Simulation summary

According to PBEsol, GeSc2Se2Te2 (R-3m) (remark: without LO-TO splitting) has a highest Γ-point phonon frequency of 256 cm^-1.